AlNbO₄(010) (Cmmm), 9.7 Å film / DFT-PBEsol / conduction band minimum below the vacuum level: 5.6 eV